According to r2SCAN, Co substituting for Ni at the Σ3 (112)[1-10] symmetric tilt grain boundary in NiAl with the CsCl structure (replacing nickel 1.3 Å from the grain-boundary plane, one solute atom for every 0.80 nm²) (remark: not checked against measurements) has a segregation energy E_seg (zero: solute substituting in bulk NiAl, negative: bound) of 0.06 eV.